First-principles data

We ran r2SCAN+rVV10 on the GaN(0001) surface precovered with 3/4 ML OH and 1/4 ML H$_2$O atop Ga, with 1.9 HF per nm² then adsorbed (1.05 nm² slab cell) (remark: from a provisional projection; the polar slab has an unscreened field; the starting surface has a lower form) and found that its bond-averaged F-Ga ICOHP for added F atoms with Ga coordination number 1 is -6.40 eV and its mean F-Ga bond order (ICOBI) for added F bonded to 1 Ga is 0.57.

We ran r2SCAN+rVV10 on initially bare GaAs(110), after adsorbing 4.4 HF per nm² (1.35 nm² cell) (remark: from a provisional projection) and found that its bond-averaged F-Ga ICOHP for added F atoms with Ga coordination number 1 is -6.57 eV and its mean F-Ga bond order (ICOBI) for added F bonded to 1 Ga is 0.65.

When a rearranged form of fluorinated β-Ga2O3(010), with terminal F and bridging F, after replacing 2.9 O per nm² by 2 F each (1.37 nm² slab cell) is calculated with r2SCAN+rVV10 (remark: a rebuilt layer, which a real surface needn't reach; from a provisional projection), the bond-averaged F-Ga ICOHP for added F atoms with Ga coordination number 2 is -4.53 eV and the mean F-Ga bond order (ICOBI) for added F bonded to 2 Ga is 0.39.